First-principles data

formula	symmetry	experiment	functional	result
zirconium carbosulfide	R-3m	Zr2CS (P63/mmc): density 6.2 g/cm³	r²SCAN	density 6.07 g/cm³; energy above competing phases 40 meV/atom; cohesive energy 7.00 eV/atom; states at Fermi level 0.19 per eV per atom
tetragonal LiYO2	I4_1/amd	LiYO2 (phase not stated): density 4.12 g/cm³	r²SCAN	density 4.16 g/cm³; energy above competing phases 32 meV/atom; cohesive energy 5.99 eV/atom